Formula & System & Functional & Remark & Core-level Hf 4f7/2 binding energy (from the vacuum level of the adsorbate-free surface, calibrated to one measured line) [eV] \\
\hline
amorphous HfO$_2$ with 6.7 OH groups/nm² & surface Hf atom (bonded to 6 O, and to Cl of the adsorbate; 3.3 Å below the adsorbate-free surface's top heavy atom) beside intact adsorbed BCl3, coverage 0.84 × 10¹⁴ cm⁻² & PBEsol ΔSCF on r2SCAN+rVV10 geometries & its lab check passed, but had no case like this; one small patch, and a learned potential made the glass; its calibration, in a metal, may not carry over; a bond of the surface opens; less sure for a transition metal in a compound & 20.53 \\